Computed values

Within r²SCAN, the 193Ir Mössbauer spectrum of IrFeLa₂Si₄ (space group Amm2, orthorhombic) is found to have an Ir IS vs. Ir metal of 0.37 mm/s. Ti₂EuNaO₆ (space group Pmn2₁, orthorhombic) was studied in r²SCAN shifted to the HSE06 gap, where its energy at which direct absorption first reaches 1 per micrometre equals 2.98 eV, its calculated absorption onset energy minus bandgap equals 0.04 eV, its energy at which direct absorption first reaches 10 per micrometre equals 3.02 eV, its coefficient of direct absorption for 589 nm light equals 0.00 per μm and its ideal PCE at 0.5 μm absorber thickness (direct transitions only) equals 4.7 %. In₂PtY₈ (space group C2/m, monoclinic) was studied in r²SCAN, where its plasma energy equals 1.76 eV, its RMS Fermi velocity equals 1.98 ×10⁵ m/s, its product of electrical resistivity ρ and carrier mean free path λ equals 34.0 ×10⁻¹⁶ Ω m², its lowest plasma frequency ω_p equals 1.65 eV, its highest plasma frequency ω_p in any direction equals 1.91 eV and its figure of merit ρλ along the optimal transport axis equals 29.7 ×10⁻¹⁶ Ω m². VTi₅Se₁₀ (space group P1̄, triclinic) was studied in r²SCAN, where its cell volume per atom equals 21.4 A^3/atom.